Compound	System	Theory	Remark	Result
polar o-phase (Pca21) Hf₀.₅Zr₀.₅O₂ (001) film with 6 layers of metal ions and vacuum on both sides	polar axis c, Hf and Zr in alternate planes, 1×2 cell, with 2 × (OH⁻ added on the positive face and H⁺ added on the negative face), doped with 2 La for Hf and 1 O vacancy per 53 Å² cell, dopants in the middle layers	r2SCAN+rVV10	not checked against measurements; the doped film is only metastable	average effective coordination number of La 7.05; average length of the bonds formed by lanthanum 2.413 angstrom; mean net atomic charge of La from Bader analysis 2.16 e; La–La nearest-neighbour separation 5.16 angstrom; distance from the O vacancy to the nearest La atom 1.99 angstrom; average change in bond vectors far from the dopants 0.10 angstrom
polar o-phase (Pca21) HfO₂ (001) film with 6 layers of metal ions and vacuum on both sides	polar axis c, 1×2 cell, with 2 × (OH⁻ added on the positive face and H⁺ added on the negative face), doped with 1 La for Hf and 1 interstitial H per 52 Å² cell, dopants in the outermost cation layer at the polarization's negative face	r2SCAN+rVV10	not checked against measurements	average effective coordination number of La 4.8; average length of the bonds formed by lanthanum 2.372 angstrom; mean net atomic charge of La from Bader analysis 2.18 e; minimum separation d_min between lanthanum and hydrogen atoms 3.46 angstrom; average change in bond vectors far from the dopants 0.01 angstrom